At the LAK on r2SCAN geometries level, MgZnO₂ (Pmc21) with 6.25% of the Mg sites occupied by Sn (1.3×10²¹ cm⁻³) (periodically doped ordered alloy, neutral impurities, r2SCAN cell parameters from before doping, excluding SOC) (remark: not checked against measurements) shows a computed mean energy of the Sn s level in the gap (above the valence band edge) of 1.58 eV, a computed bottom of the Sn s level in the gap (above the valence band edge) of 1.38 eV, a computed top of the Sn s level in the gap (above the valence band edge) of 1.62 eV, a filling of the Sn s level in the gap of 100 % and a share on Sn of the Sn s level in the gap of 31 %.